Calculated properties

At the transition-state theory on rev-vdW-DF2//r2SCAN+rVV10 level, the reaction F* + Hf(OtBu)4 → OtBu* + HfF(OtBu)3 (Hf(OtBu)4 = tetrakis(tert-butoxo)hafnium) on non-crystalline Si3N4 with areal densities of 4.3 F and 4.3 NH per square nanometre (lateral cell area 1.16 nm², under 10 Pa of gas) (remark: this method missed its lab check on sticking probabilities; crowded by its periodic images; its edge-sharing tetrahedra may be unusually reactive; one patch of a glass that a learned potential made; the slab has a lower form; with estimated vibrations) shows a lg(k/s⁻¹) for the reaction starting from the adsorbed state, 250 °C of -0.9. According to transition-state theory on HSE06-D3(BJ)//r2SCAN+rVV10, the reaction O-[C10H23Si]* + MoO2Cl2 → O-MoOCl2(O[C10H23Si])* at a full inhibitor layer of (dimethylamino)dimethyl(octyl)silane (bound by SiMe2(nOct)(NMe2) + H* → SiC10H23* + C2H7N; 2.8 per nm²) on amorphous SiO2 with 4.1 OH per nm² (1.45 nm² cell, gas at 10 Pa) (remark: not checked against measurements; an unconfirmed saddle; one patch of a glass that a learned potential made; the slab has a lower form; with estimated vibrations) has a lg(k/s⁻¹) for the reaction starting from the adsorbed state, 400 °C of -4.8. According to transition-state theory on rev-vdW-DF2//r2SCAN+rVV10, the reaction MoO2Cl2 → MoOCl2* + O* at a full inhibitor layer of butanethiol (bound by BuSH → C4H9S* + ½ H2; 7.0 per nm²), less one molecule per cell, on bare rhodium(111) (lateral cell area 0.99 nm², under 10 Pa of gas) (remark: not checked against measurements; an unconfirmed saddle; its electronic state is in doubt; r2SCAN+rVV10's magnetism here may be an artefact; the reference layer relaxed to a lower form; with estimated vibrations) has a lg(k/s⁻¹) for the reaction starting from the adsorbed state, 400 °C of -2.2. According to transition-state theory on rev-vdW-DF2//r2SCAN+rVV10, the reaction [C4H9S]* + RuCpEt(CO)2 → [C4H9S]Ru(C5H5)Et(CO)* + CO (RuCpEt(CO)2 = dicarbonyl(cyclopentadienyl)(ethyl)ruthenium) at a full inhibitor layer of butanethiol (bound by BuSH → C4H9S* + ½ H2; 5.7 per nm²), less one molecule per cell, on bare ruthenium(0001) (lateral cell area 1.57 nm², under 10 Pa of gas) (remark: not checked against measurements; from a constrained structure, not a true saddle; with estimated vibrations) has a lg(k/s⁻¹) for the reaction starting from the adsorbed state, 250 °C of -16.5. According to transition-state theory on ωB97M-V//r2SCAN+rVV10, the reaction O-H* + Hf(NMe2)4 → O-Hf(NMe2)3* + HNMe2 (Hf(NMe2)4 = tetrakis(dimethylamido)hafnium) at a full inhibitor layer of imidazole (bound by imidazole + OH* → C3H3N2* + H2O; 3.3 per nm²), less one molecule per cell, on amorphous HfO2 with 6.7 OH per nm² (1.19 nm² cell, gas at 10 Pa) (remark: not checked against measurements; from a constrained structure, not a true saddle; one patch of a glass that a learned potential made; with estimated vibrations) has a lg(k/s⁻¹) for the reaction starting from the adsorbed state, 250 °C of 9.2. At the transition-state theory on HSE06-D3(BJ)//r2SCAN+rVV10 level, the reaction Ru(EtCp)(dmpd) → C14H19Ru* + H* (by C-H scission; Ru(EtCp)(dmpd) = (2,4-dimethylpentadienyl)(ethylcyclopentadienyl)ruthenium) on native oxide of tungsten, modeled as amorphous WO3 with 4.1 OH per nm² (lateral cell area 1.46 nm², under 10 Pa of gas) (remark: r2SCAN+rVV10 missed its lab check on sticking probabilities; an upper limit; from a constrained structure, not a true saddle; one patch of a glass that a learned potential made; with estimated vibrations) shows a lg(k/s⁻¹) for the reaction starting from the adsorbed state, 250 °C of -11.6. According to transition-state theory on rev-vdW-DF2//r2SCAN+rVV10, the reaction [C4H9S]* + WOCl4 → Cl* + [C4H9S]WOCl3 at a full inhibitor layer of butanethiol (bound by BuSH → C4H9S* + ½ H2; 6.1 per nm²), less one molecule per cell, on bare tungsten(110) (lateral cell area 1.48 nm², under 10 Pa of gas) (remark: not checked against measurements; from a constrained structure, not a true saddle; the adsorbed precursor is ionized, so this holds only at about one per cell; the reference layer relaxed to a lower form; the top may be a constrained point on the way into the layer; with estimated vibrations) has a lg(k/s⁻¹) for the reaction starting from the adsorbed state, 400 °C of 5.3. At the transition-state theory on optB88-vdW//r2SCAN+rVV10 level, the reaction GeCl4 → GeCl3* + Cl* (with one of the surface's OH pulled off it and onto the Ge, so that the unit has no bond to the surface) on amorphous Al2O3 with 7.2×10¹⁴ OH/cm² (lateral cell area 1.11 nm², under 10 Pa of gas) (remark: r2SCAN+rVV10 missed its lab check on sticking probabilities; a lower path may exist; includes a surface proton's move; one patch of a glass that a learned potential made; the saddle may be that of another motion; the slab has a lower form; with estimated vibrations) shows a lg(k/s⁻¹) for the reaction starting from the adsorbed state, 250 °C of 4.4. At the transition-state theory on optB88-vdW//r2SCAN+rVV10 level, the reaction Ru(tmm)(CO)3 → Ru(CO)3* + tmm* (Ru(tmm)(CO)3 = tricarbonyl(trimethylenemethane)ruthenium) at a full inhibitor layer of benzenethiol (bound by PhSH → C6H5S* + ½ H2; 5.4 per nm²), less one molecule per cell, on bare Cu(111) (1.48 nm² cell, gas at 10 Pa) (remark: not checked against measurements; a lower path may exist; from a constrained structure, not a true saddle; includes a rearrangement of the surface; the inhibitors move aside, over an unknown barrier; the top may be a constrained point on the way into the layer; with estimated vibrations) shows a lg(k/s⁻¹) for the reaction starting from the adsorbed state, 250 °C of -30.0 and a log10 of the reactive sticking coefficient at 250 °C of -43.3. At the transition-state theory on rev-vdW-DF2//r2SCAN+rVV10 level, the reaction MoO2Cl2 → MoOCl2* + O* at a full inhibitor layer of 1-octanethiol (bound by OctSH → C8H17S* + ½ H2; 5.9 per nm²), less one molecule per cell, on bare molybdenum(110) (lateral cell area 1.54 nm², under 10 Pa of gas) (remark: not checked against measurements; from a constrained structure, not a true saddle; its electronic state is in doubt; the inhibitors move aside, over an unknown barrier; the reference layer relaxed to a lower form; the top may be a constrained point on the way into the layer; with estimated vibrations) shows a lg(k/s⁻¹) for the reaction starting from the adsorbed state, 400 °C of 6.6. At the transition-state theory on rev-vdW-DF2//r2SCAN+rVV10 level, the reaction Ge-H* + Si3H8 → Ge-SiH2(SiH3)* + SiH4 on Si0.5Ge0.5(100)-(2×1), with one H on each dimer atom (1.22 nm² cell, gas at 10 Pa) (remark: this method missed its lab check on sticking probabilities; one random arrangement of the alloy; with estimated vibrations) shows a lg(k/s⁻¹) for the reaction starting from the adsorbed state, 250 °C of -4.9. According to transition-state theory on optB88-vdW//r2SCAN+rVV10, the reaction Si-H* + Hf(NEtMe)4 → Si-NEtMe* + HfH(NEtMe)3 (Hf(NEtMe)4 = tetrakis(ethylmethylamido)hafnium) on (110) face of silicon in which every outermost atom carries one hydrogen atom (lateral cell area 1.25 nm², under 10 Pa of gas) (remark: r2SCAN+rVV10 missed its lab check on sticking probabilities; crowded by its periodic images; from a constrained structure, not a true saddle; with estimated vibrations) has a lg(k/s⁻¹) for the reaction starting from the adsorbed state, 250 °C of -2.3. According to transition-state theory on HSE06-D3(BJ)//r2SCAN+rVV10, the reaction Ru(tmm)(CO)3 → Ru(tmm)(CO)2* + CO (Ru(tmm)(CO)3 = tricarbonyl(trimethylenemethane)ruthenium) at a full inhibitor layer of (dimethylamino)trimethylsilane (bound by SiMe3(NMe2) + H* → SiC3H9* + C2H7N; 2.8 per nm²) on hydroxylated (0001) surface of wurtzite ZnO with 5.6 bridging OH groups per nm² (lateral cell area 1.44 nm², under 10 Pa of gas) (remark: not checked against measurements; a structure isn't fully relaxed; from a constrained structure, not a true saddle; the polar slab has an unscreened field; with estimated vibrations) has a lg(k/s⁻¹) for the reaction starting from the adsorbed state, 250 °C of -19.6. At the transition-state theory on rev-vdW-DF2//r2SCAN+rVV10 level, the reaction Hf(NMe2)4 → Hf(NMe2)3* + NMe2* (Hf(NMe2)4 = tetrakis(dimethylamido)hafnium) at a full inhibitor layer of aniline (bound by aniline → C6H6N* + H*; 2.7 per nm²) on bare NiSi(010) surface, indexed in Pnma with b as the shortest axis (lateral cell area 1.13 nm², under 10 Pa of gas) (remark: not checked against measurements; from a constrained structure, not a true saddle; the slab has a lower form; with estimated vibrations) shows a lg(k/s⁻¹) for the reaction starting from the adsorbed state, 250 °C of -18.2. According to transition-state theory on optB88-vdW//r2SCAN+rVV10, the reaction O-H* + Ru(cymene)(chd) → O-Ru(chd)(cymene·H)* (Ru(cymene)(chd) = (1,3-cyclohexadiene)(p-cymene)ruthenium) on amorphous Ta2O5 with 4.7×10¹⁴ OH/cm² (lateral cell area 1.27 nm², under 10 Pa of gas) (remark: r2SCAN+rVV10 missed its lab check on sticking probabilities; a lower path may exist; one patch of a glass that a learned potential made; the slab has a lower form; with estimated vibrations) has a lg(k/s⁻¹) for the reaction starting from the adsorbed state, 250 °C of -1.1. According to transition-state theory on optB88-vdW//r2SCAN+rVV10, the reaction MoO2Cl2 → MoO2Cl* + Cl* at a full inhibitor layer of hexafluoroacetylacetone (enol) (bound by Hhfac → C5HO2F6* + ½ H2; 2.8 per nm²), less one molecule per cell, on bare TiN(100) slab (lateral cell area 1.78 nm², under 10 Pa of gas) (remark: not checked against measurements; its electronic state is in doubt; with estimated vibrations) has a lg(k/s⁻¹) for the reaction starting from the adsorbed state, 400 °C of 8.2. According to transition-state theory on optB88-vdW//r2SCAN+rVV10, the reaction MoO2Cl2 → MoO2Cl2* (in which the surface's Ge-Ge bond parts) on 2×1-reconstructed Ge(100) with both atoms of each dimer terminated by one H apiece (lateral cell area 1.28 nm², under 10 Pa of gas) (remark: r2SCAN+rVV10 missed its lab check on sticking probabilities; its electronic state is in doubt; with estimated vibrations) has a lg(k/s⁻¹) for the reaction starting from the adsorbed state, 250 °C of 0.2. According to transition-state theory on HSE06-D3(BJ)//r2SCAN+rVV10, the reaction O-[C4H12NSi]* + Hf(NMe2)4 → O-Hf(NMe2)3* + [C4H12NSi]NMe2 (Hf(NMe2)4 = tetrakis(dimethylamido)hafnium) at a full inhibitor layer of bis(dimethylamino)dimethylsilane (bound by SiMe2(NMe2)2 + H* → SiC4H12N* + C2H7N; 2.0 per nm²), less one molecule per cell, on amorphous MoO3 with 4.1 × 10¹⁴ OH/cm² (model of Mo native oxide) (lateral cell area 1.46 nm², under 10 Pa of gas) (remark: not checked against measurements; a structure isn't fully relaxed; from a constrained structure, not a true saddle; its electronic state is in doubt; may be too low, as electrons probably enter the slab's coarsely sampled conduction band; one patch of a glass that a learned potential made; with estimated vibrations) has a lg(k/s⁻¹) for the reaction starting from the adsorbed state, 250 °C of -8.7. According to transition-state theory on rev-vdW-DF2//r2SCAN+rVV10, the reaction O-H* + Ru(tmm)(CO)3 → O-Ru(CO)3(tmm·H)* (Ru(tmm)(CO)3 = tricarbonyl(trimethylenemethane)ruthenium) at a full inhibitor layer of aniline (bound by aniline + OH* → C6H6N* + H2O; 3.6 per nm²), less one molecule per cell, on OH-covered wurtzite CoO(0001) (5.7 bridging OH/nm²) as a model for the native oxide on Co (lateral cell area 1.40 nm², under 10 Pa of gas) (remark: not checked against measurements; a higher saddle may lie on the way; an unconfirmed saddle; this method nearly closes the oxide's gap; with estimated vibrations) has a lg(k/s⁻¹) for the reaction starting from the adsorbed state, 250 °C of 3.6. At the transition-state theory on r2SCAN+rVV10 level, the reaction O-H* + Ru(EtCp)(dmpd) → O-Ru(dmpd)* + EtCpH (Ru(EtCp)(dmpd) = (2,4-dimethylpentadienyl)(ethylcyclopentadienyl)ruthenium) on amorphous TiO2 with 4.1×10¹⁴ OH/cm² (lateral cell area 1.46 nm², under 10 Pa of gas) (remark: this method missed its lab check on sticking probabilities; one patch of a glass that a learned potential made) shows a lg(k/s⁻¹) for the reaction starting from the adsorbed state, 250 °C of -3.5. At the transition-state theory on optB88-vdW//r2SCAN+rVV10 level, the reaction O-H* + Hf(MeCp)2Me(OMe) → O-Hf(MeCp)2(OMe)* + CH4 (Hf(MeCp)2Me(OMe) = methoxo(methyl)bis(methylcyclopentadienyl)hafnium) on amorphous Si2N2O with 1.7 NH2, 3.4 OH and 3.4 NH per nm² (1.18 nm² cell, gas at 10 Pa) (remark: r2SCAN+rVV10 missed its lab check on sticking probabilities; its edge-sharing tetrahedra may be unusually reactive; one patch of a glass that a learned potential made; the slab has a lower form; with estimated vibrations) shows a lg(k/s⁻¹) for the reaction starting from the adsorbed state, 250 °C of 1.8. According to transition-state theory on rev-vdW-DF2//r2SCAN+rVV10, the reaction Si-H* + Ru(dmbd)(CO)3 → Si-Ru(CO)3(dmbd·H)* (Ru(dmbd)(CO)3 = tricarbonyl(2,3-dimethylbutadiene)ruthenium) on SiC (4H polytype, (0001) surface, one H bound to each top Si) (lateral cell area 0.98 nm², under 10 Pa of gas) (remark: this method missed its lab check on sticking probabilities; on the hexagonally stacked one of this polytype's two terraces; with estimated vibrations) has a lg(k/s⁻¹) for the reaction starting from the adsorbed state, 250 °C of -7.5. According to transition-state theory on rev-vdW-DF2//r2SCAN+rVV10, the reaction Ru(tmm)(CO)3 → Ru(tmm)(CO)2* + CO (Ru(tmm)(CO)3 = tricarbonyl(trimethylenemethane)ruthenium) at a full inhibitor layer of aniline (bound by aniline + OH* → C6H6N* + H2O; 4.3 per nm²), less one molecule per cell, on amorphous InGaZnO4 with 6.9×10¹⁴ OH/cm² (lateral cell area 1.16 nm², under 10 Pa of gas) (remark: not checked against measurements; a higher saddle may lie on the way; one patch of a glass that a learned potential made; the slab has a lower form; with estimated vibrations) has a lg(k/s⁻¹) for the reaction starting from the adsorbed state, 250 °C of -16.2. According to transition-state theory on optB88-vdW//r2SCAN+rVV10, the reaction HfCp2Cl2 → Hf(C5H5)Cl2* + C5H5* (with further changes of bonds; HfCp2Cl2 = dichlorobis(cyclopentadienyl)hafnium) on disordered RuO2 layer on Ru(0001), with 3.8 OH per nm² (a model of ruthenium's native oxide) (lateral cell area 1.57 nm², under 10 Pa of gas) (remark: r2SCAN+rVV10 missed its lab check on sticking probabilities; a lower path may exist; includes a rearrangement of the surface; its electronic state is in doubt; one patch of a glass that a learned potential made; other bonds change too; with estimated vibrations) has a lg(k/s⁻¹) for the reaction starting from the adsorbed state, 250 °C of 5.1. According to transition-state theory on optB88-vdW//r2SCAN+rVV10, the reaction HfCpCl3 → C5H4Cl3Hf* + H* (by C-H scission, with the H going to the surface's N; HfCpCl3 = trichloro(cyclopentadienyl)hafnium) on bare cubic TaN(100), distorted (lateral cell area 1.54 nm², under 10 Pa of gas) (remark: r2SCAN+rVV10 missed its lab check on sticking probabilities; a structure isn't fully relaxed; its electronic state is in doubt; the ideal slab's distortion is peculiar to this cell; with estimated vibrations) has a lg(k/s⁻¹) for the reaction starting from the adsorbed state, 250 °C of 0.1.